When RbCs$_3$OI$_2$ in Immm, #71 (+2% biaxial strain parallel to (001)) is calculated with GGA-PBEsol, the energy relative to the unstrained cell is 2.575 meV/atom and the mean in-plane stress, positive in tension is 0.464 GPa.
When Al$_4$Ni$_2$NbTi in Pmm2, #25 is calculated with r²SCAN, the formation energy is -0.37 eV/atom.
We ran r2SCAN+D3(BJ) on ReW3Se7Te in P3m1 and found that its formation energy is -0.44 eV/atom.
When Cd$_4$SSe$_3$ in Pmm2, #25 is calculated with HSE, the theoretical band gap is 1.57 eV.
When ReCo3 in P63/mmc is calculated with MS1 (remark: doubtful), the density of states within about 0.2 eV of the Fermi level is 0.795 states/eV per atom.
We ran GW (G0W0 from HSE06) on SiCl$_4$ in I$\bar{4}$3m, #217 (at a pressure of 1.5 GPa) and found that its theoretical smallest direct gap is 9.844 eV.
When MoZnSe$_4$ in P2/c, #13 is calculated with HSE, the theoretical band gap is 0.00 eV.
When SnCo$_4$ in R$\bar{3}$m, #166 is calculated with PET-OMat-S (machine-learned potential), the volume is 13.4 Å³/atom.
We ran r²SCAN on Ga4N2PAs in P3m1 (P3m1 order with 10% unlike pairs) and found that its volume is 16.1 Å³/atom.
When ErSc2Ga4 in I4/mmm is calculated with r²SCAN (remark: doubtful), the density of states within about 0.2 eV of the Fermi level is 1.245 states/eV per atom and the spin polarisation near the Fermi level is -50.29 %.
When Zr$_2$HfS$_3$Se$_3$ in Cm, #8 is calculated with PET-OMat-S+D3(BJ) (machine-learned potential), the bulk modulus is 41 GPa.
When Sc$_4$AsSe$_3$ in I4/mmm, #139 is calculated with DFT-LDA (remark: doubtful: it includes the strain energy of another functional's geometry), the formation energy is -1.68 eV/atom.
When MoTa$_4$SSe$_9$ in R3m, #160 is calculated with rev-vdW-DF2 (remark: doubtful: it includes the strain energy of another functional's geometry), the formation energy is -0.83 eV/atom.
We ran GGA-PBEsol on Ti5VC6 in C2/m and found that its volume is 9.7 Å³/atom.
We ran r²SCAN on Cd2InTaO6 in R3 (on the lattice of Mn2InTaO6) and found that its mean distance to the nearest neighbour is 2.013 Å and its mean distance from the Cd site to its first shell of neighbours is 2.248 Å.
When Cs2UO2Br4 in C2/m is calculated with r²SCAN, the formation energy is -2.38 eV/atom.